Formula & Symmetry & Case & Method & Result & experimental value \\
\hline
Hf3VO8 & P-4m2 & - & r2SCAN meta-GGA & density ρ 9.382 g/cm³; average nearest-neighbor distance ⟨dNN⟩ 2.013 Å; unit-cell edge length a 3.509 Å; lattice parameter c 10.27 Å; mean distance between the vanadium site and the 4 closest atoms 1.973 Å & - \\
ZrPt4Au4 & I4/mmm & - & r2SCAN meta-GGA & density ρ 18.32 g/cm³; average nearest-neighbor distance ⟨dNN⟩ 2.826 Å; unit-cell edge length a 8.522 Å; lattice parameter c 4.143 Å; mean distance between the platinum site and the 12 closest atoms 2.876 Å & - \\
YZr2Ge4 & Immm & - & r2SCAN meta-GGA & density ρ 6.594 g/cm³; average nearest-neighbor distance ⟨dNN⟩ 2.716 Å; unit-cell edge length a 3.799 Å; unit-cell edge length b 3.978 Å; lattice parameter c 18.72 Å; mean distance between the zirconium site and the 7 closest atoms 2.807 Å & - \\
Ba2CoOsO6 & P4/mmm & P4/mmm order with 67% unlike pairs & DFT (PBEsol) & density ρ 8.208 g/cm³; average nearest-neighbor distance ⟨dNN⟩ 2.106 Å & - \\
C8H5FN2O6 & P-1 & - & rVV10 & density ρ 1.764 g/cm³; average nearest-neighbor distance ⟨dNN⟩ 1.219 Å; unit-cell edge length a 4.805 Å; unit-cell edge length b 9.212 Å; lattice parameter c 10.83 Å; average distance from the F site to its first coordination shell 1.344 Å & - \\
CuO & P4/nmm & - & r2SCAN+rVV10 & density ρ 5.806 g/cm³; average nearest-neighbor distance ⟨dNN⟩ 1.929 Å; unit-cell edge length a 3.818 Å; lattice parameter c 3.122 Å; minimum nearest-neighbour distance for Cu 1.929 Å & CuO (tenorite, C2/c): density 6.509 g/cm³ (X-ray) \\
Nb7Ge & I4/mmm & - & DFT (PBEsol) & density ρ 8.741 g/cm³; average nearest-neighbor distance ⟨dNN⟩ 2.809 Å; unit-cell edge length a 4.611 Å; lattice parameter c 12.92 Å; average distance from the Nb site to its first coordination shell 2.944 Å & - \\
WC-type MoC & - & - & r2SCAN meta-GGA & density ρ 8.671 g/cm³; average nearest-neighbor distance ⟨dNN⟩ 2.193 Å; unit-cell edge length a 2.911 Å; lattice parameter c 2.818 Å; mean distance between the molybdenum site and the 6 closest atoms 2.193 Å & density 8.65 g/cm³ (γ, hexagonal), a = 2.9, c = 2.81 Å (simple hexagonal) \\